compound; space group; case; method; remark; result; observed
Zn2Pb2STe3; R3m; -; HSE06; -; theoretical E_g 1.0 eV; -
Fe2LaC2; I4/mmm; -; optPBE-vdW; -; electronic density of states near the Fermi level (within about 0.2 eV) 0.726 states/eV per atom; -
GaMg2N; R-3m; -; LDA; -; bulk modulus 70 GPa; -
Rh4Ir6NiRu; P-1; -; PET-OMat-S (machine-learned potential); without LO-TO splitting; highest phonon wavenumber at q = 0 (without LO–TO splitting) 223 cm⁻¹; -
MoFe6Mg4O16; Fmm2; -; r2SCAN; -; magnetic moment per atom 0.0 μ_B/atom; -
AlPtTa6; Pm-3; -; v2-sregTM; -; theoretical E_g 0.0 eV; -
silicon carbide; P3m1; -; HSE06; -; "unit cell dimension a 3.071 angstrom; lattice parameter c 12.56 angstrom; ρ 3.244 g/cm³; mean nearest-neighbour distance 1.881 angstrom; minimum distance from C to its nearest neighbors 1.880 angstrom; maximum distance from C to its first-shell neighbors 1.889 angstrom"; SiC (4-layer polytype, P63mc): density = 3.21 g/cm³ (ceramic, sintered, mixed 4H/6H, powder with 0.6 wt% O)
TiCu2Ag2S4; I-42m; -; r2SCAN; -; cell volume per atom 20 Å³/atom; -
rock-salt calcium oxide; Fm-3m; +1.2% [110] uniaxial strain; r2SCAN; -; "E_strained − E_unstrained 1.198 meV per atom; uniaxial tensile stress (negative in compression) 2.310 GPa"; -
Hg2TlAlCl4; Cm; -; B1WC; -; theoretical E_g 2.3 eV; -
HfIn2MgN4; P2/m; -; HSE06; -; theoretical E_g 2.7 eV; -
NiPt; Amm2; -; r2SCAN; -; cell volume per atom 13 Å³/atom; -
Pt9MnSc2; I4/mmm; I4/mmm ordering, 56% unlike pairs; PET-OMat-S (machine-learned potential); -; formation energy per atom -0.8 eV/atom; -
Ca2OsBiO6; R-3; -1% biaxial strain in the (0001) plane; LMBJ; -; magnetic moment per atom 0.3 μ_B/atom; -
Zr2Sc2O7; Fd-3m; -; PBEsol; doubtful; harmonic mean of the directional hole effective masses 1.100 m0; -
Ga3InPSb3; Amm2; -; PBEsol; -; cell volume per atom 28 Å³/atom; -